An ordered monolayer of the phosphonic acid C2H7O3P (R-PO(OH)2 → RPO3H* + ½ H2, R = ethyl) on bare Cu(111) was studied in BEEF-vdW on rev-vdW-DF2 geometries (remark: this kind of calculation missed its lab check), where its packing density with the lowest energy per molecule among 3.64, 4.55 and 5.21 equals 4.55 molecules/nm².